Calculated properties

Compound, Space group, Method, Formation energy from the elements [eV/atom], measured
VSi2, Fddd, r2SCAN, -0.44, VSi2 (P6222): formation enthalpy -30 kcal/mol (298 K)
ordered Ba0.8Ca0.2Se, "I4/mmm, tetragonal", PBEsol, -2.02, -
BiSbTe5, "Cm, monoclinic", vdW-DF3-opt1, 0.00, -
AsC2Lu4Sn, "P-6m2, hexagonal", PBEsol, -0.74, -
CaCd4La3Si4, "C2/m, monoclinic", PBEsol, -0.47, -
magnesium gallium oxide (MgGa2O4), "Cmcm, orthorhombic", HSE06, -2.12, -
Pb4Se4SnTe, "R3m, rhombohedral", optB86b-vdW, -0.53, -
AsCa2SiZn2, "P-6m2, hexagonal", HSE06, -0.56, -
LuPdSn, P-62m, PBEsol, -0.94, -
Al2NbRu3, "Cmmm, orthorhombic", HSE06, -0.87, -
AuSi2SrZn, "I-4m2, tetragonal", r2SCAN, -0.47, -
ordered Sr0.5Ca0.5Cd, "Fm-3m, cubic", r2SCAN, -0.35, -